CaAuMg3 in No. 107 / MACE-MPA-0 (machine-learned potential) (remark: without LO-TO splitting) / top zone-centre optical mode: 243 1/cm
Pb2Bi2S5 in No. 156, 36% unlike-species pairs, P3m1 ordering / rev-vdW-DF2 / mean atomic volume: 26.4 Å^3/atom
Nb2MoReSe8 in No. 156, (0001) biaxial strain, ε_∥ = -3%, ε_⊥ = 0 / rVV10 / density of states within about 0.4 eV of the Fermi energy: 0.611 states/eV per atom / strain energy: 22.59 meV per atom / ⟨σ_∥⟩ (tension positive): -5.351 GPa
Rb2TeSeS4 in No. 1, +2.4% [001] uniaxial strain / r2SCAN+D3(BJ)-ATM / average electron effective mass: 0.80 m₀
Li2ZnGeS4 in No. 40 / r²SCAN / hole effective mass m_h* harmonically averaged over directions: 0.768 m₀
C2ClNO in No. 2 / PBEsol+D3(BJ) / mean atomic volume: 15.2 Å^3/atom
CaCdOS in No. 186, +0.5% [0001] uniaxial strain / LDA / hole effective mass m_h* harmonically averaged over directions: 0.486 m₀
TiNiAl6 in No. 5, [100] axis strained by -2.4%, remaining dimensions unchanged / PBEsol / density of states within about 0.4 eV of the Fermi energy: 0.401 states/eV per atom / strain energy: 5.435 meV per atom / σ_uniaxial (tensile > 0): -5.163 GPa
V2Co4PtGeSi4 in No. 107 / r²SCAN / net spin moment: 0.26 μB per atom
LaGdO3 in No. 13 / HSE06 / net spin moment: 1.40 μB per atom
In3Al2P3Sb2 in No. 44 / PBEsol / average electron effective mass: 0.07 m₀
Ba4Zn2PNAs2 in Pm, -0.5% biaxial strain in the (001) plane / r²SCAN (remark: doubtful) / hole effective mass m_h* harmonically averaged over directions: 0.323 m₀
IrSnTe4 in No. 5 / HSE06 (remark: doubtful: it includes the strain energy of another functional's geometry) / ΔE relative to the C2/m configuration: 8.429 meV per atom
NiAs-type NbS in P63/mmc / PBEsol / density of states within about 0.2 eV of the Fermi energy: 0.663 states/eV per atom / ⟨v_F⟩: 5.411 10⁵ m/s / isotropic shear modulus μ (Hill approximation): 110.5 GPa / VRH Young's modulus: 279.9 GPa / c11: 278.0 GPa / c12: 144.5 GPa
NiIn4 in No. 229 / optB88-vdW / mean atomic volume: 24.1 Å^3/atom
Y3TaCo8 in No. 160 / SevenNet-l3i5 (machine-learned potential) / mean atomic volume: 14.4 Å^3/atom